## aluminum nitride, defect pair of a nitrogen self-interstitial and a substitutional gallium impurity at the aluminum site (N_{i}–Ga_{Al})
HSE results
binding energy E_b (positive = bound) for p-type limit, E_F = E_v: 0.29 eV
binding energy E_b (positive = bound) for E_F = E_v + E_g/2: -0.06 eV
binding energy E_b (positive = bound) for n-type limit, E_F = E_c: 0.01 eV
binding energy E_b (positive = bound) for neutral defects: -0.08 eV

## monoclinic hafnia (P21/c), defect pair of a substitutional tin impurity at the hafnium site and a substitutional indium impurity at the hafnium site (Sn_{Hf}–In_{Hf})
HSE results
remark: the host may rearrange around In_Hf–Sn_Hf(+1); the host may rearrange around In_Hf(+1)
binding energy E_b (positive = bound) for Fermi level at the host's own trapped hole's level: -0.02 eV